{"compound": "Bi₃Pd₄MgBa₂", "space_group": "P4̄m2", "method": "r2SCAN+rVV10", "R(450 nm) [%]": 34, "R(550 nm) [%]": 47, "R(633 nm) [%]": 56, "R(650 nm) [%]": 56}
{"compound": "Ta3W", "space_group": "Pm-3n", "method": "r²SCAN", "R(450 nm) [%]": 57, "R(550 nm) [%]": 59, "R(633 nm) [%]": 57, "R(650 nm) [%]": 58}
{"compound": "NiCu2P", "space_group": "R3m", "method": "r²SCAN", "R(450 nm) [%]": 44, "R(550 nm) [%]": 50, "R(633 nm) [%]": 58, "R(650 nm) [%]": 59}
{"compound": "Al₃Pt₂Sc₂Ge", "space_group": "Cm", "method": "r²SCAN", "R(450 nm) [%]": 50, "R(550 nm) [%]": 52, "R(633 nm) [%]": 54, "R(650 nm) [%]": 55}